Computed values

crystal & symmetry & case & functional & calculated minimum direct band gap [eV] \\
\hline
Y2ScInN4 & Cmmm & +1.2% biaxial strain in the (001) plane & TM & 0.826 \\